{"formula": "chlorinated m-HfO₂(1̄11) with 9.2 Cl/nm²", "case": "reaction Hf(Me2amd)2* + Cl* + H(Me2amd)(g) → Hf(Me2amd)3* + HCl(g) (Me2amd = N,N'-dimethylacetamidinate) at a top Hf atom (originally bonded to 4 O and 3 Cl), 1.31 nm² cell", "xc": "HSE06-D3(BJ)//r2SCAN+rVV10", "remark": "not checked against measurements; includes the strain of a crowded layer; may include a rearrangement of the surface", "ΔE_uptake of the ligand [eV]": 0.52}
{"formula": "a-HfF₄", "case": "reaction Hf* + F* + Al(CH3)3(g) → Hf(CH3)* + AlF(CH3)2(g) at a top Hf atom (originally bonded to 6 F), 1.39 nm² cell", "xc": "RPBE//r2SCAN+rVV10", "remark": "not checked against measurements; one site of one small amorphous model", "ΔE_uptake of the ligand [eV]": 0.34}
{"formula": "fluorinated (1̄11) surface of monoclinic ZrO₂ with 18.0 F atoms per nm²", "case": "reaction Zr(CH3)* + F* + CH4(g) → Zr(CH3)2* + HF(g) at a top Zr atom (originally bonded to already come out onto the surface, 6.4 Å from its site, and has 6 F), in a rebuilt form of the surface, 1.33 nm² cell", "xc": "r2SCAN+rVV10", "remark": "not checked against measurements; includes a rearrangement of the surface; the surface has many rebuilt forms, and lower ones may exist; the surface is metastable, as it has a lower form", "ΔE_uptake of the ligand [eV]": 2.78}
{"formula": "α-AlF₃(011̄2) with one extra AlF₃ formula unit", "case": "reaction Al(C2H5)* + F* + Zn(C2H5)2(g) → Al(C2H5)2* + ZnF(C2H5)(g) at the added Al atom (originally bonded to 5 F), 1.92 nm² cell", "xc": "HSE06-D3(BJ)//r2SCAN+rVV10", "remark": "not checked against measurements; a state may be metastable", "ΔE_uptake of the ligand [eV]": 1.07}